{"formula": "CdZn₂S₂Se", "sg": "I-4m2", "case": "under 2 GPa pressure", "xc": "PET-OMat-S (machine-learned potential)", "volume [Å³/atom]": 23}
{"formula": "CoB", "sg": "P6₃/mmc", "xc": "DFT-HSE06", "lowest optical phonon at the zone centre (negative if imaginary) [cm⁻¹]": 283.5}
{"formula": "Sr3CaRh4Sn4", "sg": "I4mm", "xc": "SevenNet-l3i5 (machine-learned potential)", "bulk modulus [GPa]": 29}
{"formula": "YTiB4", "sg": "P6/mmm", "xc": "DFT-HSE06", "bulk modulus [GPa]": 214}